Formula, Case, Method, Remark, Shortest F–Mo bond length to the surface [angstrom], Largest F(adsorbate)–Mo(surface) bond distance [angstrom], z coordinate relative to the highest non-hydrogen atom of the slab without adsorbate [angstrom]
pristine Mo(110), "F atom (bonded to 3 Mo of the surface) of reacted SiF4 (split into F3Si (on Mo) and F (on Mo)), at a coverage of 0.89/nm²", r2SCAN+rVV10, other products may be lower, 2.13, 2.28, 1.5